Simulation summary

| formula | case | functional | result |
|---|---|---|---|
| an isolated pair of neutral Sc and Se atoms | lowest electronic state found, positive if the Se end is positive | scalar-relativistic r2SCAN | dipole moment at a separation of 1.2 Å -0.94 D; dipole moment at a separation of 1.3 Å 0.30 D; dipole moment at a separation of 1.4 Å -0.91 D; dipole moment at a separation of 1.5 Å -1.91 D; dipole moment at a separation of 1.6 Å -2.74 D; dipole moment at a separation of 1.8 Å -3.74 D |
| gaseous Ti(OMe)3(OiPr) | - | PBE0-D3(BJ) | dipole moment μ 0.32 D; E_HOMO -7.59 eV; calculated HOMO-LUMO energy gap 7.05 eV; zero point energy 585.3 kJ mol⁻¹; standard molar entropy S°_m(298 K) 580 J/(mol K); strongest infrared absorption peak, harmonic wavenumber 1191 cm⁻¹ |
| gaseous SeMe(SMe) | - | PBE0-D3(BJ) | dipole moment μ 1.95 D; E_HOMO -6.50 eV; calculated HOMO-LUMO energy gap 5.75 eV; zero point energy 200.4 kJ mol⁻¹; standard molar entropy S°_m(298 K) 352 J/(mol K); strongest infrared absorption peak, harmonic wavenumber 3055 cm⁻¹ |
| gaseous Hf(NMe2)3(OPh) | - | PBE0-D3(BJ) | dipole moment μ 1.71 D; E_HOMO -6.07 eV; calculated HOMO-LUMO energy gap 5.73 eV; zero point energy 887.9 kJ mol⁻¹; standard molar entropy S°_m(298 K) 672 J/(mol K); strongest infrared absorption peak, harmonic wavenumber 2970 cm⁻¹ |
| gaseous PbBr2 | name: lead dibromide | ωB97M-V without VV10//ωB97X-D3(BJ) | molecular dipole moment 4.20 D |
| gaseous Al(NEtMe)2 | name: bis(ethylmethylamido)aluminium | ωB97M-V without VV10//ωB97X-D3(BJ) | molecular dipole moment 0.49 D |
| gaseous Zn(HCOO)(CH3) | - | ωB97X-D3(BJ) | molecular dipole moment 0.11 D |
| gaseous GeH3OCH3 | - | ωB97X-D3(BJ) | molecular dipole moment 1.27 D |